formula; system; functional; remark; result
amorphous HfO2 with a surface OH density of 6.7 nm⁻²; "surface O atom (bonded to 3 Hf, and to Cl of the adsorbate; 2.5 Å below the adsorbate-free surface's top heavy atom) beside intact adsorbed ClF3, coverage 0.84 per nm²"; r2SCAN ΔSCF on r2SCAN+rVV10 geometries; "its lab check passed, but had no case like this; one small patch, and a learned potential made the glass; at best metastable, as a reacted form is lower"; "O 1s XPS peak position on a binding-energy scale zeroed at the adsorbate-free surface's vacuum level and calibrated with one measured line 535.21 eV; E_B(O 1s) − E_B(substrate O 1s) 0.86 eV; initial-state term of ΔE_B(O 1s) relative to the substrate line 1.20 eV; final-state contribution to the O 1s core-level shift relative to the substrate peak -0.34 eV"
the coincidence interface of C54 TiSi2(001) with bcc Ta(110); matched at 6:15 surface cells, rotated by 10.7°, Ta strained by 1.6% and 0.2%, with a the shortest axis and c the longest; r2SCAN+rVV10; "not checked against measurements; an idealized interface; its electronic or magnetic state is unsure"; work of cleaving inside the TiSi2, leaving its interfacial layer attached 3.46 J m-2
substitutional Al at a site 2.3 Å below the Pd(111) surface; -; rev-vdW-DF2; this method missed its lab check on pure metals; "substitution energy of Al for Pd relative to bulk Al and bulk Pd -2.99 eV; energy of the impurity at this site relative to the same kind of site 4.5 Å deep (negative means more stable here) -0.14 eV"
the gas-phase reaction SeMe(CF3) → SeMe + CF3; -; a collision-limit estimate on PBE0-D3(BJ); not checked against measurements; "upper limit of log10 k∞ (k∞ in s⁻¹) at 200 °C -10.1; upper limit of log10 k∞ (k∞ in s⁻¹) at 300 °C -5.1; upper limit of log10 k∞ (k∞ in s⁻¹) at 400 °C -1.6"